formula, space group, case, functional, remark, result
Ru2Al3, I4/mmm, "Cu migration by the vacancy mechanism, on Ru's site, paired with a vacancy of Ru, rich limits set by the pure elements or spontaneous vacancies, ignoring other compounds", optB86b-vdW on r2SCAN geometries, the same calculation in r2SCAN missed its lab check; an upper bound; diffusion in real samples may be far faster, "activation energy of diffusion with equilibrium vacancies, Ru-rich 5.22 eV; activation energy of diffusion with equilibrium vacancies, Al-rich 3.55 eV"
cubic RuSi, #221, "Mo diffusion via vacancies, substitutional on the Si site, paired with a Si vacancy, chemical potentials limited by the elemental phases or spontaneous vacancy formation, competing compounds neglected", PBEsol on r2SCAN geometries, the same calculation in r2SCAN missed its lab check; an upper bound; diffusion in real samples may be far faster, "activation energy of diffusion with equilibrium vacancies, Ru-rich 3.03 eV; activation energy of diffusion with equilibrium vacancies, Si-rich 3.95 eV"
Os, P63/mmc, "Nb migration by the vacancy mechanism, on Os's site, paired with a vacancy of Os", r²SCAN, this method missed its lab check on differences between solutes, activation energy of diffusion with equilibrium vacancies 6.27 eV; diffusion activation energy at constant vacancy concentration 3.00 eV
tetragonal NbAl3, #139, "Ni diffusion via vacancies, substitutional on the Al site, paired with an Al vacancy, chemical potentials limited by the elemental phases or spontaneous vacancy formation, competing compounds neglected", r²SCAN, this method missed its lab check; diffusion in real samples may be far faster, "activation energy of diffusion with equilibrium vacancies, Nb-rich 3.74 eV; activation energy of diffusion with equilibrium vacancies, Al-rich 4.38 eV"
hexagonal Re, #194, "vanadium diffusion via vacancies, substituting for Re, as a complex with a vacant Re site", optB86b-vdW on r2SCAN geometries, the same calculation in r2SCAN missed its lab check on differences between solutes, activation energy of diffusion with equilibrium vacancies 4.74 eV; diffusion activation energy at constant vacancy concentration 1.40 eV